DFT results

crystal  case  theory  remark  result
the aqueous oxidation of the Ge-Ge bond of Ge(GeH3)F2-GeH3 (a cluster model of germanium) by H2O2  3 further explicit waters, etchant at 1 mol/L, multistep oxidation  LC-ωPBE-D3(BJ)/SMD//B3LYP-D4  this method missed its lab check  Gibbs free energy of association of the separated reactants into the reactant complex at 25 °C 29.0 kJ/mol; ΔG(separated reactants → TS1) for Ge-O formation with 2 H transfers at 25 °C 57.5 kJ/mol; relative Gibbs energy of the intermediate adduct (25 °C, separated reactants taken as zero) 54.5 kJ/mol; G_rel of TS2 (Ge–O formation, Ge–Ge and O–O scission, 25 °C, zero at isolated reactants) 140.5 kJ/mol; ΔG of the product complex vs. separated reactants (25 °C) -347.7 kJ/mol
the aqueous cleavage of the Sc-N bond of Sc(OH)2(H2O)-NHSc(OH)2(H2O) (a cluster model of ScN) by acid hydrolysis with H3O⁺  3 further explicit waters, etchant at 1 mol/L, hydrolysis  ωB97M-V/SMD//B3LYP-D4  this method missed its lab check; includes the metal's uptake of water; the metal may hold too few waters; forms with a further bridge, which can be much lower, were left out  Gibbs free energy of association of the separated reactants into the reactant complex at 25 °C -108.7 kJ/mol; Gibbs energy of the transition state relative to the separated reactants (Sc-N breaks and H transfer, 25 °C) -48.8 kJ/mol; ΔG of the product complex vs. separated reactants (25 °C) -143.2 kJ/mol